1. bare Ru(0001), surface Ru atom (bonded to 9 Ru, and to Sn of the adsorbate; level with the adsorbate-free surface's top heavy atom) beside reacted Sn(NMe2)4 (split into C6H18N3Sn (on Ru) and C2H6N (on Ru)), coverage 0.99 per nm²: RPBE ΔSCF on r2SCAN+rVV10 geometries (remark: its lab check passed, but had no case like this; other products may be lower) binding energy Eb of the ruthenium 3d5/2 level with respect to the Fermi energy after calibration to one experimental line 279.63 eV, EB(Ru 3d5/2) − EB(substrate Ru 3d5/2) -0.36 eV